| crystal | symmetry | system | theory | remark | energy of formation [eV] |
|---|---|---|---|---|---|
| lanthanum zirconium oxide La₃ZrO | No. 221 | neutral zirconium vacancy, vs. pure elements, 40 atoms/cell | r²SCAN | - | 0.45 |
| Li3ClI2 | Imm2 | neutral Ar interstitial, 30-atom cell, from the pure elements | r²SCAN | - | 0.97 |
| Ga₅Al₃N₄P₄ | No. 160 | neutral oxygen interstitial defect, vs. pure elements, 48 atoms/cell | revTPSS | doubtful: it includes the strain energy of another functional's geometry | -2.09 |
| Lu₄Se₃S | No. 221 | neutral sulfur on the selenium site, vs. pure elements, 32 atoms/cell | PET-OMat-S (machine-learned potential) | - | -0.67 |
| lanthanum chromium aluminum sulfide La₃CrAlS₇ | No. 173 | neutral lanthanum vacancy, vs. pure elements, 24 atoms/cell | r²SCAN | - | 6.73 |
| barium scandium oxide Ba₃Sc₂O₇ | No. 139 | neutral barium self-interstitial, vs. pure elements, 24 atoms/cell | MACE-MPA-0 (machine-learned potential) | - | -2.10 |
| intermetallic Y₂AuCu₄Ga₃ | No. 115 | neutral gallium vacancy (5-fold site), vs. pure elements, 30 atoms/cell | WC | doubtful: it includes the strain energy of another functional's geometry | 1.36 |
| calcium manganese oxide Ca₂MnO₄ | No. 64 | neutral oxygen vacancy (6-fold site), vs. pure elements, 28 atoms/cell | HSE06 | not the ground state; doubtful: it includes the strain energy of another functional's geometry | 3.21 |
| palladium gold oxide PdAuO₂ | No. 194 | neutral palladium on the gold site, vs. pure elements, 32 atoms/cell | HSE06 | doubtful: it includes the strain energy of another functional's geometry | -0.47 |
| intermetallic Mg₅Zn₂In | No. 69 | neutral zinc on the indium site, vs. pure elements, 32 atoms/cell | HSE06 | doubtful: it includes the strain energy of another functional's geometry | 0.07 |
| Li₃HTeO₄ | No. 11 | neutral tellurium vacancy, vs. pure elements, 36 atoms/cell | HSE06+D3(BJ) | doubtful: it includes the strain energy of another functional's geometry | 7.74 |
| yttrium oxide Y₃O | No. 182 | neutral oxygen vacancy, 24-site supercell, μ_Y at the Y-rich limit | MACE-MPA-0 (machine-learned potential) | - | -0.21 |